DFT results

crystal; system; theory; result
third transition state in the aqueous cleavage of the W-O bond of WO2(OH)-OWO2OH (a cluster model of WO3) by H2O2 (keeping its O-O bond); "3 further explicit waters, etchant at 1 mol/L, a path on which the metal first binds the new group; at this point: W-O breaks"; B3LYP-D4/C-PCM; "W–O distance to the leaving group 3.222 angstrom; imaginary frequency (absolute value) 93 cm⁻¹"
gaseous WO2(NMe2)2⁻; doublet, anion of: bis(dimethylamido)dioxotungsten; ωB97X-D3(BJ); "distance from the tungsten centre to a ligand oxygen atom 1.753 angstrom; distance from the tungsten centre to a ligand nitrogen atom 2.030 angstrom; N–W–N interatomic angle 90 deg; narrowest N–W–O angle 110 deg; maximum N-W-O angle 114 deg; O–W–O interatomic angle 116 deg"
gaseous WO2H2⁻; doublet, anion of: dihydridodioxotungsten; ωB97X-D3(BJ); "distance from the tungsten centre to a ligand oxygen atom 1.742 angstrom; distance from the tungsten centre to a ligand hydrogen atom 1.757 angstrom; H–W–H interatomic angle 90 deg; narrowest H–W–O angle 110 deg; maximum H-W-O angle 111 deg; O–W–O interatomic angle 121 deg"
gas-phase reaction WCl5 + Si(OH)2(OSiH3)2 → W(OSi(OH)(OSiH3)2)Cl4 + HCl; "second reactant: a molecular model of a geminal silanol; surface modeled: silica"; ωB97X-D3(BJ); "W-O bond length in the first product (bond formed by the reaction) 1.79 angstrom; Mayer bond order of the new W-O bond in the first product 1.29; Hirshfeld charge of W in the first product 0.61 e; H-Cl distance (new bond, second product) 1.28 angstrom; H–Cl Mayer bond order in the second product (new bond) 0.99"
the first transition state in the aqueous cleavage of the W-O bond of WO2(OH)-OWO2OH (a cluster model of WO3) by HBr; "3 further explicit waters, etchant at 1 mol/L, its parts already together, a path on which the metal first binds the new group; at this point: W-Br forms"; B3LYP-D4/C-PCM; "W–O distance to the leaving group 2.027 angstrom; imaginary frequency (absolute value) 43 cm⁻¹; W···Br distance for the bond being formed 3.795 angstrom; angle between the incoming and leaving groups at the reaction center 53 deg"
gaseous W(OH)3⁺; singlet, cation of: trihydroxotungsten; ωB97X-D3(BJ); "distance from the tungsten centre to a ligand oxygen atom 1.779 angstrom; O–W–O interatomic angle 120 deg"
gaseous WO2Me⁺; singlet, cation of: methyldioxotungsten; ωB97X-D3(BJ); "distance from the tungsten centre to a ligand oxygen atom 1.666 angstrom; d(W–C) 2.064 angstrom; C–W–O angle 101 deg; O–W–O interatomic angle 104 deg"
the transition state in the aqueous cleavage of the W-O bond of WO2(OH)-OWO2OH (a cluster model of WO3) by OH⁻; "2 further explicit waters, etchant at 1 mol/L, hydrolysis; at this point: W-O breaks"; B3LYP-D4/C-PCM; "W–O distance to the leaving group 2.901 angstrom; imaginary frequency (absolute value) 52 cm⁻¹"